First-principles data

compound & symmetry & system & method & shear modulus (Hill average) [GPa] & Young's modulus (Hill average) [GPa] & elastic constant C11 [GPa] & elastic constant C12 [GPa] & elastic constant C13 [GPa] & elastic constant C33 [GPa] \\
\hline
epsilon-ZrH2 & I4/mmm & at 5 GPa & PET-OMAD-S (machine-learned potential) & 30.66 & 86.40 & 222.9 & 130.6 & 139.2 & 171.3 \\
Ti$_{2}$ZrHfN$_{4}$ & I$\bar{4}$m2, No. 119 & - & PET-MAD-S 1.6 (machine-learned potential) & 140.8 & 351.9 & 525.0 & 89.93 & 90.31 & 521.7 \\